DFT results

- Al2O3 (amorphous, 7.2 surface F per nm²), C atom (bonded to H and 2 C; one of 3 alike) of intact adsorbed MgCp2, surface coverage 0.90 nm⁻²: r²SCAN ΔSCF on r²SCAN+rVV10 geometries (remark: its lab check passed, but had no case like this; one small patch, and a learned potential made the glass; the surface is metastable, as it has a lower form; partly dissociated, with a bond stretched by over 18%; a bond of the surface opens) binding energy Eb of the carbon 1s level with respect to the vacuum level of the surface without adsorbates (calibrated to one measured line) 290.73 eV
- α-cristobalite SiO2(101) surface with 4.9 single silanol groups per nm², C atom (in a molecule with no bond to the surface; bonded to 3 H and Ga) of intact adsorbed GaMe, surface coverage 0.61 nm⁻²: PBEsol ΔSCF on r²SCAN+rVV10 geometries (remark: its lab check passed, but had no case like this; at best metastable, as a reacted form is lower) binding energy Eb of the carbon 1s level with respect to the vacuum level of the surface without adsorbates (calibrated to one measured line) 288.70 eV
- bare monoclinic HfO2(-111), C atom (in C3H7O; bonded to H, O and 2 C) of the adsorbed product of the step Ti(OiPr)4 → Ti(OiPr)3* + OiPr*, coverage 0.76 per nm²: HSE06 ΔSCF on r²SCAN+rVV10 geometries (remark: its lab check passed, but had no case like this; the product may have lower forms) binding energy Eb of the carbon 1s level with respect to the vacuum level of the surface without adsorbates (calibrated to one measured line) 291.23 eV